Simulation summary

Crystal & Space group & Case & Method & Plasma energy of the free electrons [eV] \\
\hline
LuRh3B & Pm-3m & - & r2SCAN+rVV10, from the optical spectrum & 3.65 \\
Tl2Te2Br & #139 & - & r2SCAN+rVV10, from the optical spectrum & 5.46 \\
PdHgPb & F-43m & - & r2SCAN, from the optical spectrum & 6.99 \\
BaPdSb3 & Pm-3m & wavelength: 532, thickness: 10 & PBEsol, from the optical spectrum & 5.08 \\
bismuth monoxide & #166 & - & r2SCAN+rVV10, from the optical spectrum & 5.25 \\
rubidium chloride Rb3Cl2 & #166 & wavelength: 532, thickness: 10 & r2SCAN, from the optical spectrum & 1.93 \\
calcium indium sulfide Ca2InS3 & #139 & - & r2SCAN+rVV10, from the optical spectrum & 3.45 \\
Au2GaAl3 intermetallic & #224 & - & r2SCAN, from the optical spectrum & 7.48 \\